Simulation summary

formula & case & functional & remark & log10 of the rate constant of crossing the barrier in s⁻¹ (400 °C) & log10 of the rate constant of crossing the barrier in s⁻¹ (600 °C) & log10 of the rate constant of crossing the barrier in s⁻¹ (800 °C) & log10 of the rate constant of crossing the barrier in s⁻¹ (1000 °C) \\
\hline
Si(001)-(2×1) with no spectator adsorbates around the reaction site & reaction SiCl2* → SiCl* + Cl* (decomposition of an adsorbed fragment; the group's Cl moves to a surface Si atom that is bonded to its site) bridging neighbouring atoms of two dimers in one row (Si and Si), 2.36 nm² surface cell & transition-state theory on HSE06-D3(BJ)//r2SCAN+rVV10 & r2SCAN+rVV10 missed its lab check on barriers; a state with two lone dangling bonds may have a lower, spin-polarized form & 8.2 & 9.2 & 9.8 & 10.2 \\